ωB97M-V//r²SCAN+rVV10 predicts that BuPO3H2 adsorbed on α-cristobalite SiO2(101) with 4.9 single silanols per nm² (not dissociated, surface concentration 0.61E14 cm-2) (remark: the same calculation in r2SCAN+rVV10 missed its lab check) has an adsorbate binding energy E_b (more negative = stronger binding) of -1.34 eV.
CCSD(T)-corrected RPA+rSE//r²SCAN+rVV10 gives H₂O on OH-terminated Si(111), all top-layer Si dangling bonds capped by OH (not dissociated, surface concentration 0.87E14 cm-2) (remark: not checked against measurements; an idealized termination) an adsorbate binding energy E_b (more negative = stronger binding) of -0.73 eV.
ωB97M-V//r²SCAN+rVV10 predicts that GeH4 adsorbed on fluorinated α-Al2O3(0001), with 15.3 bridging F per nm² (coverage 0.73 per nm², intact) (remark: not checked against measurements) has an adsorbate binding energy E_b (more negative = stronger binding) of -0.18 eV.
RPBE-D3//r²SCAN+rVV10 gives HNEt2 adsorbed on amorphous HfO2 with 6.7 OH per nm² (not dissociated, surface concentration 0.84E14 cm-2) (remark: not checked against measurements; one small patch, and a learned potential made the glass) an adsorbate binding energy E_b (more negative = stronger binding) of -1.31 eV.